An ordered monolayer of the alcohol C8H18O (R-OH → RO* + ½ H2, R = octyl) on adsorbate-free Pt(111) surface (grafting density 3.75 molecules/nm², 1 per simulation cell) was studied in rev-vdW-DF2 (remark: not checked against measurements), where its reaction energy per molecule (from the uncoated surface and the gas, negative if favourable) equals -0.28 eV, its reaction energy per area (from the uncoated surface and the gas, negative if favourable) equals -1.1 eV/nm² and its work function of the uncoated surface equals 5.99 eV.
Within r2SCAN+rVV10 on rev-vdW-DF2 geometries, an ordered monolayer of the phosphonic acid C18H39O3P (R-PO(OH)2 → RPO3H* + H*, R = octadecyl, H* on a surface anion) on bare tetragonal SrTiO3(001), SrO-ended (grafting density 2.2 molecules/nm², 2 per simulation cell) (remark: not checked against measurements; protons moved, so the layer isn't quite the equation's product; includes a rearrangement of the surface) is found to have a reaction energy per molecule (from the uncoated surface and the gas, negative if favourable) of -4.93 eV.
An ordered monolayer of the thiol C12H23F3S (R-SH → RS* + H*, R = 12,12,12-trifluorododecyl, H* on a surface anion) on bare wurtzite ZnO(10-10) (2.98 molecules per nm², 1 per cell) was studied in rev-vdW-DF2 (remark: not checked against measurements), where its reaction energy per molecule (from the uncoated surface and the gas, negative if favourable) equals -2.85 eV and its reaction energy per area (from the uncoated surface and the gas, negative if favourable) equals -8.5 eV/nm².
An ordered monolayer of the thiol C11H22S (R-SH → RS* + H*, R = undec-10-enyl, H* on a surface anion) on clean (001) surface of monoclinic HfO2 (grafting density 3.79 molecules/nm², 1 per simulation cell) was studied in r2SCAN+rVV10 on rev-vdW-DF2 geometries (remark: not checked against measurements; the surface may rebuild to a lower form), where its reaction energy per molecule (from the uncoated surface and the gas, negative if favourable) equals -2.59 eV.
An ordered monolayer of the thiol C12H23F3S (R-SH → RS* + ½ H2, R = 12,12,12-trifluorododecyl) on adsorbate-free Ta(110) surface (grafting density 4.35 molecules/nm², 1 per simulation cell) was studied in rev-vdW-DF2 (remark: not checked against measurements), where its reaction energy per molecule (from the uncoated surface and the gas, negative if favourable) equals -3.76 eV, its reaction energy per area (from the uncoated surface and the gas, negative if favourable) equals -16.3 eV/nm² and its work function of the uncoated surface equals 4.98 eV.
An ordered monolayer of the thiol C7H8S (R-SH → RS* + ½ H2, R = benzyl) on adsorbate-free Rh(111) surface (grafting density 3.22 molecules/nm², 1 per simulation cell) was studied in r2SCAN+rVV10 on rev-vdW-DF2 geometries (remark: not checked against measurements), where its reaction energy per molecule (from the uncoated surface and the gas, negative if favourable) equals -2.67 eV and its work function of the uncoated surface equals 5.25 eV.
An ordered monolayer of the sulfonic acid C18H38O3S (R-SO3H → RSO3* + H*, R = octadecyl, H* on a surface anion) on uncoated rutile-phase SnO2(110) (grafting density 3.11 molecules/nm², 2 per simulation cell) was studied in rev-vdW-DF2 (remark: not checked against measurements; sensitive to the slab's thickness), where its reaction energy per molecule (from the uncoated surface and the gas, negative if favourable) equals -4.03 eV and its reaction energy per area (from the uncoated surface and the gas, negative if favourable) equals -12.5 eV/nm².
Within BEEF-vdW on rev-vdW-DF2 geometries, an ordered monolayer of the thiol C18H38S (R-SH → RS* + ½ H2, R = octadecyl) on unfunctionalized TiC(100) (grafting density 3.57 molecules/nm², 1 per simulation cell) (remark: not checked against measurements) is found to have a reaction energy per molecule (from the uncoated surface and the gas, negative if favourable) of -1.67 eV and a work function of the uncoated surface of 4.65 eV.
An ordered monolayer of the amine C18H39N (R-NH2 → RNH2*, R = octadecyl) on bare rutile GeO2(110) (2.8 molecules per nm², 1 per cell) was studied in rev-vdW-DF2 (remark: not checked against measurements; sensitive to the slab's thickness), where its reaction energy per molecule (from the uncoated surface and the gas, negative if favourable) equals -3.22 eV and its reaction energy per area (from the uncoated surface and the gas, negative if favourable) equals -9.0 eV/nm².
Within r2SCAN+rVV10 on rev-vdW-DF2 geometries, an ordered monolayer of the thiol C11H25NS (R-SH → RS* + ½ H2, R = 11-aminoundecyl) on unfunctionalized NiAl(110) (grafting density 3.46 molecules/nm², 2 per simulation cell) (remark: not checked against measurements) is found to have a reaction energy per molecule (from the uncoated surface and the gas, negative if favourable) of -2.20 eV and a work function of the uncoated surface of 4.87 eV.
An ordered monolayer of the thiol C6HF5S (R-SH → RS* + ½ H2, R = pentafluorophenyl) on adsorbate-free Ag(111) surface (grafting density 3.47 molecules/nm², 2 per simulation cell) was studied in rev-vdW-DF2 (remark: not checked against measurements; without the metal adatoms that real thiolates bind), where its reaction energy per molecule (from the uncoated surface and the gas, negative if favourable) equals -1.01 eV and its reaction energy per area (from the uncoated surface and the gas, negative if favourable) equals -3.5 eV/nm².
Within rev-vdW-DF2, an ordered monolayer of the thiol C11H22S (R-SH → RS* + ½ H2, R = undec-10-enyl) on unfunctionalized RuAl(110) (grafting density 5.32 molecules/nm², 2 per simulation cell) (remark: not checked against measurements; r2SCAN+rVV10's magnetism here may be an artefact) is found to have a reaction energy per molecule (from the uncoated surface and the gas, negative if favourable) of -2.80 eV, a reaction energy per area (from the uncoated surface and the gas, negative if favourable) of -14.9 eV/nm² and a work function of the uncoated surface of 4.94 eV.